HSE run on GeAsSe [Pnna], interstitial Ni (remark: a lower state may be missing; less sure for a partly filled d or f shell; a charge may not be stable; this method missed its lab check) finished: double donor level (2+/+) above E_v = 0.20 eV, double donor level (2+/+) below E_c = 2.11 eV
r2SCAN with HSE06 band edges run on HfSiO4 [I41/amd], interstitial Ru (remark: a lower state may be missing; less sure for a partly filled d or f shell; an unsure finite-size correction; the host's gap may be too narrow) finished: transition level (4+/3+) above E_v = 0.60 eV, transition level (4+/3+) below E_c = 6.64 eV, triple donor level (3+/2+) above E_v = 1.74 eV, triple donor level (3+/2+) below E_c = 5.51 eV
HSE run on MgAl2O4 spinel, substitutional Fe on the Al site (remark: less sure for a partly filled d or f shell; the host's gap may be too narrow; this method missed its lab check) finished: double donor level (2+/+) above E_v = 0.46 eV, double donor level (2+/+) below E_c = 6.73 eV, donor level (+/0) above E_v = 1.52 eV, donor level (+/0) below E_c = 5.66 eV, acceptor level (0/-) above E_v = 4.29 eV, acceptor level (0/-) below E_c = 2.90 eV
r2SCAN with HSE06 band edges run on Y3Al5O12 garnet, substitutional Sn on the Y site (remark: the host's gap may be too narrow; this method missed its lab check) finished: transition level (+/-) above E_v = 3.98 eV, transition level (+/-) below E_c = 2.27 eV
DD-r2SCAN run on monoclinic ZrO2 [P21/c], Ru on Zr's site, in its lowest form at each charge (remark: not checked against measurements) finished: donor level (+/0) above E_v = 2.28 eV, pressure coefficient of the (+1/0) charge transition level with respect to the valence band edge = 6 meV/GPa, rate of change with pressure of E_C − E_T for the (+1/0) level = -4 meV/GPa
DD-RSH-CAM run on B-Ta2O5 [C2/c], interstitial Cu (remark: a lower state may be missing; less sure for a partly filled d or f shell; this method missed its lab check) finished: triple donor level (3+/2+) above E_v = 1.18 eV, triple donor level (3+/2+) below E_c = 4.47 eV, double donor level (2+/+) above E_v = 4.21 eV, double donor level (2+/+) below E_c = 1.44 eV
HSE run on m-HfO2, substitutional S on the O site, O site with 3 Hf ligands, mean bond length 2.08 Å, net spin moment 0 μB when the charge is +2 and 1 μB when it is +1 (remark: it has rearranged away from the named sites; one charge is never the lowest (negative U)) finished: double donor level (2+/+) above E_v = 2.53 eV, double donor level (2+/+) below E_c = 3.19 eV
DD-r2SCAN run on InGaZnO4 [P2/m], substitutional Sn on the Ga site next to substitutional Li on the Zn site, ordered cations, ground-state configuration in each charge state (remark: the pair may not be bound; not checked against measurements) finished: double donor level (2+/+) above E_v = 0.65 eV, pressure coefficient of the (+2/+1) charge transition level with respect to the valence band edge = -28 meV/GPa, rate of change with pressure of E_C − E_T for the (+2/+1) level = 51 meV/GPa
HSE06 on r2SCAN geometries run on an extra Mo atom in amorphous Ga2O3, mean over cells' lowest sites (remark: not checked against measurements; a learned potential made the glass) finished: transition level (5+/4+) above E_v = 1.35 eV
DD-RSH-CAM run on GaAl3P4 [P-43m], Mo on Al's site, an ordered alloy (remark: less sure for a partly filled d or f shell) finished: donor level (+/0) above E_v = 1.37 eV, donor level (+/0) below E_c = 1.08 eV, acceptor level (0/-) above E_v = 2.03 eV, acceptor level (0/-) below E_c = 0.42 eV
DD-PBE0 on r2SCAN geometries run on Ru atom dissolved interstitially in amorphous Si3N4, most stable site in each amorphous cell, cell-averaged (remark: not checked against measurements; a learned potential made the glass; the guest binds to a flaw of the glass in some cells) finished: triple donor level (3+/2+) above E_v = 0.55 eV, double donor level (2+/+) above E_v = 1.68 eV, donor level (+/0) above E_v = 2.13 eV, acceptor level (0/-) above E_v = 2.84 eV
rev-vdW-DF2 run on vacant Hf site in free-standing monolayer 1T-HfS2 (remark: the same atoms are lower as another defect; one charge is never the lowest in HSE06 (negative U); such values missed their lab check) finished: double donor level (2+/+) above E_v = -0.25 eV, double donor level (2+/+) below E_c = 1.47 eV, vacuum-referenced (+2/+1) charge transition level = -6.77 eV
HSE run on vacancy of W in free-standing monolayer WSe2 (2H) under 2% biaxial compression (remark: a charge is only barely stable; such values missed their lab check) finished: double acceptor level (-/2-) above E_v = 2.13 eV, double acceptor level (-/2-) below E_c = 0.02 eV, vacuum-referenced (-1/-2) charge transition level = -3.27 eV
HSE run on 3R-MoS2, Cr interstitial (remark: a lower state may be missing; a less sure level; may be too deep; less sure for a partly filled d or f shell; this method missed its lab check) finished: donor level (+/0) above E_v = 1.27 eV, donor level (+/0) below E_c = 0.07 eV
HSE06 on r2SCAN geometries run on interstitial Ru in borosilicate glass at 4 B : 15 Si, most stable site in each amorphous cell, cell-averaged (remark: not checked against measurements; the glass is a bond-switching model) finished: double donor level (2+/+) above E_v = 2.02 eV, donor level (+/0) above E_v = 4.49 eV, acceptor level (0/-) above E_v = 5.35 eV
r2SCAN+rVV10 run on lone Sn adatom on free-standing phosphorene-like (puckered) monolayer SnSe (remark: such values missed their lab check) finished: acceptor level (0/-) above E_v = 1.18 eV, acceptor level (0/-) below E_c = 0.21 eV, vacuum-referenced (0/-1) charge transition level = -3.48 eV
HSE run on sphalerite (ZnS), substitutional P on the S site, most favourable atomic arrangement for each defect charge (remark: not checked against measurements) finished: donor level (+/0) above E_v = 0.65 eV, pressure coefficient of the (+1/0) charge transition level with respect to the valence band edge = -94 meV/GPa, rate of change with pressure of E_C − E_T for the (+1/0) level = 157 meV/GPa
HISS run on AlN, N antisite on the Al site, total magnetization (μB): 0 for q = +2, 1 for q = +1 (remark: this method missed its lab check) finished: double donor level (2+/+) above E_v = 1.62 eV, double donor level (2+/+) below E_c = 4.99 eV
DD-r2SCAN run on low quartz (SiO2), substitutional Au on the Si site, total magnetization (μB): 2 for q = +1, 1 for q = 0 finished: donor level (+/0) above E_v = 2.30 eV, donor level (+/0) below E_c = 8.28 eV
r2SCAN with HSE06 band edges run on alpha-Si3N4 [P31c], B on N's site, on the 2a site with 3 Si neighbours at a mean 1.73 Å (remark: a charge may not be stable; the carriers may be the host's own; the host's gap may be too narrow) finished: double donor level (2+/+) above E_v = 0.13 eV, double donor level (2+/+) below E_c = 6.00 eV
r²SCAN run on nitrogen incorporated in place of oxygen in an amorphous oxide of In, Ga and Zn in the atomic ratio 1:3:2, O site, defect-free cell: d(O–Ga) = 1.85 Å, d(O–In) = 2.06, 2.12 Å, d(O–Zn) = 2.47 Å (remark: a learned potential made the glass; not checked against measurements, and a related check on crystals missed; one site in one model) finished: transition level (+/-) above E_v = 0.67 eV
DD-RSH-CAM run on B-Nb2O5, substitutional Cr on the Nb site (remark: less sure for a partly filled d or f shell; a charge may not be stable; this method missed its lab check) finished: triple acceptor level (2-/3-) above E_v = 4.93 eV, triple acceptor level (2-/3-) below E_c = 0.03 eV
DD-RSH-CAM run on orthorhombic Ta3N5, substitutional Cu on the Ta site, site 8f (6 × N, mean bond length 2.09 Å) (remark: less sure for a partly filled d or f shell; this method missed its lab check) finished: double donor level (2+/+) above E_v = 0.58 eV, double donor level (2+/+) below E_c = 1.72 eV, transition level (+/3-) above E_v = 1.39 eV, transition level (+/3-) below E_c = 0.91 eV
HSE06 on r2SCAN geometries run on an extra In atom in amorphous sp²-bonded BN, mean over cells' lowest sites (remark: not checked against measurements; the glass is a bond-switching model; charge or spin leaves the guest in some cells; inside a band) finished: double donor level (2+/+) above E_v = -0.18 eV
DD-RSH-CAM run on As2Se3 [C2/m], substitutional Zr on the As site, 4i Wyckoff site, 6 Se neighbours, mean distance 2.68 Å (remark: less sure for a partly filled d or f shell; this method missed its lab check) finished: transition level (+/-) above E_v = 0.78 eV, transition level (+/-) below E_c = 0.16 eV
HSE run on Cr adatom on a freestanding 2H-MoTe2 monolayer (remark: the defect holds the carrier little better than the perfect sheet does; the same atoms are lower as another defect; such values missed their lab check) finished: acceptor level (0/-) above E_v = 1.60 eV, acceptor level (0/-) below E_c = -0.03 eV, vacuum-referenced (0/-1) charge transition level = -3.62 eV
HSE run on bixbyite In2O3 [Ia-3], interstitial O, in its lowest form at each charge (remark: not checked against measurements) finished: double donor level (2+/+) above E_v = 0.66 eV, pressure coefficient of the (+2/+1) charge transition level with respect to the valence band edge = -11 meV/GPa, rate of change with pressure of E_C − E_T for the (+2/+1) level = 48 meV/GPa
HSE run on trigonal LiNbO3, Zn interstitial (remark: a lower state may be missing; the host's gap is unsure; the guest may have taken a host atom's site; this method missed its lab check) finished: double donor level (2+/+) above E_v = 4.56 eV, double donor level (2+/+) below E_c = 0.67 eV
r2SCAN+rVV10+SOC run on H interstitial inside the layer of free-standing monolayer 2H-WS2 (remark: the same atoms are lower as another defect; such values missed their lab check) finished: donor level (+/0) above E_v = 1.11 eV, donor level (+/0) below E_c = 0.60 eV, vacuum-referenced (+1/0) charge transition level = -4.62 eV
G0W0 from r2SCAN + r2SCAN relaxation energies run on Zn2SnO4 [P4122], Bi on Sn's site (remark: spin-orbit coupling matters here, and is left out; the host's gap may be too narrow; not converged with the cell's size; not checked against measurements) finished: donor level (+/0) above E_v = 2.63 eV, acceptor level (0/-) above E_v = 2.86 eV
r²SCAN run on zinc-blende SiGe [F-43m], interstitial F next to interstitial O, an ordered alloy, in its lowest form at each charge (remark: not checked against measurements) finished: transition level (+/-) above E_v = 0.21 eV, pressure coefficient of the (+1/-1) charge transition level with respect to the valence band edge = -24 meV/GPa, rate of change with pressure of E_C − E_T for the (+1/-1) level = 6 meV/GPa
DD-PBE0 on r2SCAN geometries run on Cu atom dissolved interstitially in amorphous Ta3N5, most stable site in each amorphous cell, cell-averaged (remark: not checked against measurements; a learned potential made the glass) finished: double donor level (2+/+) above E_v = 0.63 eV